Computed values

MgRhIn2(001) (space group #63), 4.2 Å film | HSEsol | computed band gap 0.00 eV
Zr2NbBi(110) (space group #123), 15.5 Å film | vdW-DF-cx | computed band gap 0.00 eV